Computed values

| Crystal | System | Functional | Remark | Result |
|---|---|---|---|---|
| thermal ALD of CuAl2 on Al-terminated θ-CuAl2(001) from Cu(P(CH3)3)Cp, then AlI3, then H2 | doses: 10 Pa for 2 s then 100 Pa for 10 s then 100 Pa for 10 s, with 5 s purges | a mean-field microkinetic model on rev-vdW-DF2 (worse than guessing on published processes) | this model missed its lab check; the precursor already loosens a ligand as it lands; the model has no sink for the precursor's carbon, so any that stays limits growth; saturation is unsure, as dense layers rebuild the surface; no growth of CuAl2, with solid C favoured; that may be false, as this functional puts deposition too far uphill; a gap in growth may be false, as a full layer can jam in the model | net Al growth per cycle (200 °C) 0.00 atoms/nm²; net Cu growth per cycle (200 °C) 0.0086 atoms/nm² |
| thermal ALD cycle CoH(PF3)4 → purge → AlI3 → purge → H2 → purge for CoAl on the Al/Co-terminated (110) surface of CoAl | doses: 10 Pa for 2 s then 100 Pa for 10 s then 100 Pa for 10 s, with 5 s purges | a mean-field microkinetic model on optB88-vdW//rev-vdW-DF2 (worse than guessing on published processes) | this model missed its lab check; growth from the precursor alone may be false; no growth of CoAl, with solid AlF3 favoured; that may be false, as this functional puts deposition too far uphill; not yet steady | net Al growth per cycle (100 °C) -0.021 atoms/nm²; net Co growth per cycle (100 °C) 0.00 atoms/nm² |
| three-step thermal ALD of Al3Ti with Ti(CH3)Cl3, AlI3 and H2 pulses, in that order, on Al-terminated Al3Ti(110) | doses: 10 Pa for 2 s then 100 Pa for 10 s then 100 Pa for 10 s, with 5 s purges | a mean-field microkinetic model on optB88-vdW//rev-vdW-DF2 (worse than guessing on published processes) | this model missed its lab check; the model has no sink for the precursor's carbon, so any that stays limits growth; saturation is unsure, as dense layers rebuild the surface; etching, with solid TiC favoured; that may be false, as this functional puts deposition too far uphill; the amount may depend on the film's assumed reach | net Al growth per cycle (300 °C) -6.9 atoms/nm²; net Ti growth per cycle (300 °C) -2.3 atoms/nm² |
| thermal ALD of RhAl on Al/Rh-terminated RhAl(110) from [RhCl(PF3)2]2, then Al(CH3)3 | doses: 10 Pa for 2 s then 100 Pa for 10 s, with 5 s purges | a mean-field microkinetic model on RPBE//rev-vdW-DF2 (worse than guessing on published processes) | this model missed its lab check; growth from the precursor alone may be false; saturation is unsure, as dense layers rebuild the surface; self-limited growth, off the film's composition, with solid C favoured | net Al growth per cycle (200 °C) 0.00 atoms/nm²; net Rh growth per cycle (200 °C) 11 atoms/nm²; net Al growth per cycle (300 °C) 0.064 atoms/nm²; net Rh growth per cycle (300 °C) 11 atoms/nm²; net Al growth per cycle (400 °C) 4.8 atoms/nm²; net Rh growth per cycle (400 °C) 8.7 atoms/nm² |
| thermal ALD of Al3Sc on Al/Sc-terminated Al3Sc(111) from Sc(Me-amd)Cp2, then AlH3(N(CH3)3) | doses: 10 Pa for 2 s then 100 Pa for 10 s, with 5 s purges, Me-amd: N,N'-dimethylacetamidinate | a mean-field microkinetic model on optB88-vdW//rev-vdW-DF2 (worse than guessing on published processes) | this model missed its lab check; the model has no sink for the precursor's carbon, so any that stays limits growth; saturation is unsure, as dense layers rebuild the surface; no growth of Al3Sc, with solid C favoured; that may be false, as this functional puts deposition too far uphill; the co-reactant alone keeps depositing its own metal | net Al growth per cycle (400 °C) 0.00 atoms/nm²; net Sc growth per cycle (400 °C) 0.00 atoms/nm² |
| thermal ALD of TiAl on Al-terminated γ-TiAl(110) from TiCpCl3, then AlH3(N(CH3)3) | doses: 10 Pa for 2 s then 100 Pa for 10 s, with 5 s purges | a mean-field microkinetic model on optB88-vdW//rev-vdW-DF2 (worse than guessing on published processes) | this model missed its lab check; the model has no sink for the precursor's carbon, so any that stays limits growth; no growth of TiAl; that may be false, as this functional puts deposition too far uphill; the co-reactant alone keeps depositing its own metal; not yet steady | net Al growth per cycle (200 °C) 0.18 atoms/nm²; net Ti growth per cycle (200 °C) 0.00 atoms/nm² |
| thermal ALD of RuAl on Al-terminated RuAl(100) from [RuCl2(CO)3]2, then AlCl3, then H2 | doses: 10 Pa for 2 s then 100 Pa for 10 s then 100 Pa for 10 s, with 5 s purges | a mean-field microkinetic model on optB88-vdW//rev-vdW-DF2 (worse than guessing on published processes) | this model missed its lab check; growth from the precursor alone may be false; the model has no sink for the precursor's carbon, so any that stays limits growth; no growth of RuAl, with solid C favoured; that may be false, as this functional puts deposition too far uphill | net Al growth per cycle (100 °C) 0.00 atoms/nm²; net Ru growth per cycle (100 °C) 0.00 atoms/nm²; net Al growth per cycle (200 °C) 0.00 atoms/nm²; net Ru growth per cycle (200 °C) 0.00 atoms/nm² |
| three-step thermal ALD of Al3Ta with TaF5, Al(CH3)2Cl and H2 pulses, in that order, on Al-terminated Al3Ta(110) | doses: 10 Pa for 2 s then 100 Pa for 10 s then 100 Pa for 10 s, with 5 s purges | a mean-field microkinetic model on optB88-vdW//rev-vdW-DF2 (worse than guessing on published processes) | this model missed its lab check; saturation is unsure, as dense layers rebuild the surface; self-limited growth, off the film's composition, with solid TaC favoured; the amount may depend on the film's assumed reach | net Al growth per cycle (400 °C) 6.2 atoms/nm²; net Ta growth per cycle (400 °C) 3.5 atoms/nm² |
| thermal ALD cycle IrF6 → purge → Al(CH3)3 → purge → H2 → purge for IrAl on the Al/Ir-terminated (110) surface of IrAl | doses: 10 Pa for 2 s then 100 Pa for 10 s then 100 Pa for 10 s, with 5 s purges | a mean-field microkinetic model on RPBE//rev-vdW-DF2 (worse than guessing on published processes) | this model missed its lab check; some by-products' volatility is assumed; saturation is unsure, as dense layers rebuild the surface; no growth of IrAl; that may be false, as this functional puts deposition too far uphill; the outcome rests on a by-product's vapour pressure, which is very unsure | net Al growth per cycle (200 °C) 0.00 atoms/nm²; net Ir growth per cycle (200 °C) 0.063 atoms/nm² |
| thermal ALD of NiAl on Al/Ni-terminated NiAl(110) from Ni(CH2CHCH2)Cp, then Al(CH3CH(CH2)CH3)3 | doses: 10 Pa for 2 s then 100 Pa for 10 s, with 5 s purges | a mean-field microkinetic model on optB88-vdW//rev-vdW-DF2 (worse than guessing on published processes) | this model missed its lab check; the model has no sink for the precursor's carbon, so any that stays limits growth; no growth of NiAl, with solid C favoured; that may be false, as this functional puts deposition too far uphill; not yet steady | net Al growth per cycle (200 °C) 0.027 atoms/nm²; net Ni growth per cycle (200 °C) 0.00 atoms/nm² |